We ran DFT (PBEsol) on the band of the symmetric C-H stretch of CH2 bonded to two C (mixed with the C-H stretch of CH2 bonded to two C; the lower in wavenumber of 2 such; one mode per cell) at the reacting site after the step O-H* + Ir(EtCp)(cod) → O-Ir(cod)* + EtCpH (cod = 1,5-cyclooctadiene) on α-cristobalite SiO2(101) with 4.9 single silanols per nm² (1.6 nm² cell) (remark: not checked against measurements; another conformer than in r2SCAN+rVV10; the product may have lower forms; rough, from few k-points) and found that its in-plane IR intensity per cell (x + y) is 13 km/mol.
When the band of the rock of CH3 bonded to Si (the lower in wavenumber of 2 such; one mode per cell) at the reacting site after the step N-H* + SiMe2(NMe2)2 → N-SiMe2(NMe2)* + HNMe2 on (0001) surface of β-Si₃N₄ bearing 6.0 NH₂ and 6.0 NH per square nanometer (1.5 nm² cell) is calculated with DFT (PBEsol) (remark: not checked against measurements; the product may have lower forms; rough, from few k-points), the in-plane IR intensity per cell (x + y) is 1.3 km/mol.
We ran DFT (PBEsol) on the band of the antisymmetric deformation of GeH3 bonded to Ge (4 modes per cell) at the reacting site after the step Ge2H6(g) → GeH3* + GeH3* (at two bonded surface atoms (bare Ge and bare Ge)) on otherwise H-covered Si(110) (1.3 nm² cell) (remark: not checked against measurements; the product may have lower forms; rough, from few k-points) and found that its in-plane IR intensity per cell (x + y) is 280 km/mol.